First-principles data

According to HSE06, Ba4Si2Se7S (Pm) (remark: doubtful: it includes the strain energy of another functional's geometry) has an energy of mixing from Ba2SiSe4 and Ba2SiS4 in the P21/m structure of 5.159 meV/atom.